Formula; Space group; Case; Theory; Mean distance to the nearest neighbour [Å]; Mean distance from the Ag site to its first shell of neighbours [Å]
Ag5Y2Si2; P4/mmm, no. 123; using the Y2Pd5Si2 cell parameters; DFT-r2SCAN; 2.579; 2.733